{"compound": "the reaction cyclo[CH2CH2CH2CH2CH2CH]* → cyclo[CH2CH2CH2CH2CHCH]* + H* on W(110)", "method": "rev-vdW-DF2", "r(C···H) of the scissile bond in the transition structure [Å]": 1.46, "transition-state imaginary-mode wavenumber with immobile slab atoms, sign dropped [cm⁻¹]": 911, "net Bader charge on the adsorbate in the activated complex [e]": -0.63, "zero-point energy correction to the forward activation energy [eV]": -0.16}
{"compound": "reaction Ru(EtCp)* → Ru(cyclo[C(CHCH3)CHCHCHCH])* + H* on Ru(0001)", "method": "rev-vdW-DF2", "r(C···H) of the scissile bond in the transition structure [Å]": 1.62, "transition-state imaginary-mode wavenumber with immobile slab atoms, sign dropped [cm⁻¹]": 844, "net Bader charge on the adsorbate in the activated complex [e]": -0.06, "zero-point energy correction to the forward activation energy [eV]": -0.19}